Calculated properties

- ScSbTe3, sheet: DFT (PBEsol) (remark: doubtful: the k-points may have missed a band edge, or a crossing of bands) conduction band minimum below the vacuum level 3.44 eV